First-principles data

formula & symmetry & system & method & remark & result & experiment \\
\hline
KInS & P2₁/m & +2% equibiaxial strain in (001) & r2SCAN & - & strain-induced change in total energy 1.789 meV/atom; direction-averaged in-plane stress σ_ip (positive for tension) 0.462 GPa & - \\
LaGaOS₂ & Pbcm & - & r²SCAN+D3(BJ)-ATM & - & average ε_∞ 6.283; long-wavelength refractive index n_∞ averaged over polarisation directions 2.507 & - \\
Zr₂TaCN & C2 & - & MACE-MPA-0 (machine-learned potential) & without LO-TO splitting & highest phonon wavenumber at q = 0 (without LO–TO splitting) 552 cm-1 & - \\
AgAlS2 & P3m1 & -0.8% biaxial strain in the (11-20) plane & HSE12 & - & calculated direct band gap 3.396 eV & unstrained AgAlS2 (chalcopyrite, I-42d): band gap = 3.13 eV \\
NaCuF₆ & R3̄m & at 1.5 GPa & r2SCAN & without LO-TO splitting & highest phonon wavenumber at q = 0 (without LO–TO splitting) 660 cm-1 & - \\
Cd₂SnGeAs₄ & I4̄2m & - & r2SCAN & - & lattice parameter a 5.905 Å; c 12.29 Å; crystallographic density D_x 5.546 g/cc; mean nearest-neighbour (NN) spacing 2.530 Å; average bond length from Cd to its 4 closest atoms 2.625 Å & - \\
KRb₃Sr₄BiAs₃ & I4mm & - & r²SCAN+SOC & - & conduction-band effective mass 0.23 m₀ & - \\
CdBeZn₂S₄ & P3m1 & +6.75% [11̄00]/[0001] shear strain & r2SCAN & - & strain-induced change in total energy 7.034 meV/atom; shearing stress 1.691 GPa & - \\